{"formula": "Ca5Ga2Al", "sg": "Fmmm", "case": "Zn substituting for Ga, 1 in 8", "xc": "HSE", "ΔE_sub [eV]": 0.65}
{"formula": "GaIn₄Ag₃Ba₂", "sg": "C222", "case": "lead substitutional on indium (Pb_{In}) (site 3 of 3), substitution level 1/12", "xc": "r2SCAN+rVV10", "remark": "doubtful: it includes the strain energy of another functional's geometry", "ΔE_sub [eV]": 0.08}